{"compound": "unsupported 6-cation-layer (001) slab cleaved from ferroelectric o-Hf0.5Zr0.5O2 (Pca21)", "system": "polar axis c, Hf and Zr in alternate planes, with 2 HF taken up on each face per 26 Å² cell, faces named by its polarization as cut", "method": "one-shot HSE06 on r²SCAN+rVV10 orbitals and geometries", "remark": "not checked against measurements; the film left that phase as it relaxed, and what it became depends on the search; sensitive to the arrangement of H; the k-mesh can miss a band edge", "surface ionization energy at the positive end of the polarization [eV]": 7.31, "IP on the negative side of the polarization [eV]": 7.30, "electron affinity E_vac − E_C on the side with positive bound polarization charge [eV]": 1.59, "electron affinity (EA) on the face with negative polarisation charge [eV]": 1.59, "calculated band-gap energy (counting any surface states) [eV]": 5.72}
{"compound": "slab model of the tetragonal HfO2 (110) surface (P42/nmc, free-standing, 6 cation layers)", "system": "indexed on a 3.6 × 3.6 × 5.2 Å cell, with 1 × (O added as a peroxide) on each face per 26 Å² cell", "method": "HSE06 on r²SCAN+rVV10 geometries", "remark": "this method missed its lab check; it may have no barrier to the lower form; only metastable; the k-mesh can miss a band edge", "ionization energy (IE) from the bulk VBM to the mean vacuum level of the two faces [eV]": 8.75}